## Y$_{2}$C$_{2}$IBr, 2D sheet
DFT-PBE results
remark: doubtful
work function: 4.54 eV